DFT results

Calculations on V2LiN3 in C2/m with PBEsol+DMFT at 600 K yield a magnetic-ion contribution to the states at the poorer edge of the DMFT gap (0 if there is no gap or a wide band sets it) of 0.00 %.
With r2SCAN, we obtain for Pb2CoHo6 in P-62m (remark: 4f levels left out) a calculated band-gap energy of 0.0 eV.
With r2SCAN, we obtain for BaMo2O9Se in P21 a ΔH_f of -2.1 eV per atom.
With HSE06, we obtain for MgAgF3 in R-3c a calculated band-gap energy of 4.3 eV.